Calculated properties

When the reaction Ti(NMe2)4 → Ti(NMe2)3* + NMe2* (dissociative adsorption) on GaAs(110) surface without adsorbates (1.35 nm² supercell) is calculated with r2SCAN+rVV10, the Ti–As distance for the bond formed in the reaction, in the product is 2.58 Å and the N–Ga distance for the bond formed in the reaction, in the product is 1.86 Å.